Simulation summary

Co substituting for Al at the coincidence interface of NiAl(110) with O-terminated α-quartz SiO2(0001), one solute atom per 1.74 nm², matched at 15:8 surface cells, rotated by 30°, SiO2 strained by 2.9% and 0.8%; DFT (PBEsol) (remark: not checked against measurements; an idealized interface, with no sites tried inside the SiO2; the partner has distorted); impurity segregation energy at the most favourable site with respect to a substitutional lattice site in bulk NiAl (negative = exothermic): -0.27 eV
Si substituting for Al at the coincidence interface of NiAl(110) with N-terminated wurtzite AlN(000-1), substituting on the most compressed Al site, one solute atom per 0.93 nm², matched at 8:11 surface cells, rotated by 12.4°, AlN strained by 3.7% and -2.7%; DFT (r2SCAN) (remark: not checked against measurements; an idealized interface, with no sites tried inside the AlN); impurity segregation energy with respect to a substitutional lattice site in bulk NiAl (negative if bound): -0.03 eV
Ru-for-Ni substitution at the NiAl(110)‖bcc-Ta(110) coincidence interface, most compressed Ni site, 0.70 nm² per solute atom, 2:3 surface-cell supercell match, 0° in-plane twist, strain of 0.1% and 0.1% applied to Ta; DFT (r2SCAN) (remark: not checked against measurements; an idealized interface, with no sites tried inside the Ta); impurity segregation energy with respect to a substitutional lattice site in bulk NiAl (negative if bound): -0.05 eV
Ti on the Ni site at the coincidence interface between NiAl(110) and Ta-terminated TaN(0001) in the WC structure, substituting on the most open Ni site, one solute atom per 1.51 nm², matched at 13:20 surface cells, rotated by 16.1°, TaN strained by 1.5% and -0.6%; DFT (r2SCAN) (remark: not checked against measurements; an idealized interface, with no sites tried inside the TaN); impurity segregation energy with respect to a substitutional lattice site in bulk NiAl (negative if bound): -0.99 eV
Cu-for-Al substitution at the Σ5 (210)[001] symmetric tilt grain boundary in NiAl of CsCl type, 1 solute atom per 0.73 nm²; DFT (PBEsol) (remark: not checked against measurements); impurity segregation energy at the most favourable site with respect to a substitutional lattice site in bulk NiAl (negative = exothermic): -0.08 eV